We ran DFT-PBE on monoclinic WMo$_3$S$_4$Te$_4$ in Pm, #6 ((001)-plane biaxial strain: +1.5%) and found that its calculated smallest direct gap is 1.107 eV.
We ran EAM (force field) on orthorhombic Fe$_3$Co$_2$Ni in Cmmm, #65 (uniaxial [010] strain of -1.5%) (remark: doubtful: it relaxed to a cell whose proportions differ from the given one's by over 8%) and found that its E$_{strain}$ is 1.111 meV/atom and its uniaxial stress (tension positive) is -2.033 GPa.
When Cs2NaCrF6 in R-3m is calculated with DFT (r2SCAN), the magnetization M is 0.30 μ_B/atom.
When rhombohedral Zn$_2$STe in R3m, #160 (uniaxial [0001] strain of +0.75%) is calculated with Stillinger-Weber (force field), the E$_{strain}$ is 0.406 meV/atom and the uniaxial stress (tension positive) is 0.710 GPa.
We ran PBE+D3(BJ) on tetragonal CuO in P4$_2$/mmc, #131 ((001)-plane biaxial strain: -2.25%) and found that its N(E) within ~0.2 eV of E$_F$ is 0.558 states/eV per atom and its ⟨v$_F$⟩ is 2.986 10⁵ m/s.
When trigonal Ge$_7$Si in P3m1, #156 is calculated with DFT-PBEsol, the Voigt–Reuss–Hill shear modulus is 49.99 GPa, the isotropic Young's modulus in the Voigt–Reuss–Hill (VRH) scheme is 121.5 GPa, the elastic constant C$_{11}$ is 143.6 GPa, the elastic constant C$_{12}$ is 40.34 GPa, the elastic constant C$_{13}$ is 27.92 GPa and the elastic constant C$_{33}$ is 158.9 GPa.
We ran DFT-PBE on monoclinic Mg$_4$HfZrO$_8$ in C2/m, #12 (fixed Mg$_4$HfTiO$_8$ cell) and found that its calculated bandgap energy is 3.90 eV.
We ran DFT-PBE on trigonal TiO$_2$ in P3$_1$21, #152 (uniaxial [0001] strain of +1.5%) and found that its E$_{strain}$ is 0.628 meV/atom and its uniaxial stress (tension positive) is 0.704 GPa.